| Formula | Symmetry | Theory | Result |
|---|---|---|---|
| SrRhGe3 | I4mm, tetragonal | r²SCAN | solar absorptance αs (flat surface) 38 %; −ε′/ε″ (532 nm) 0.00; reflectance (532 nm) 43 %; daylight transmittance at a film thickness of 10 nm 39 %; reflectance contrast between polarisations at 532 nm 3 points |
| Zr6PtSb2 | P-62m, hexagonal | r²SCAN | solar absorptance αs (flat surface) 44 %; −ε′/ε″ (633 nm) 0.00; reflectance (633 nm) 54 %; daylight transmittance at a film thickness of 10 nm 23 % |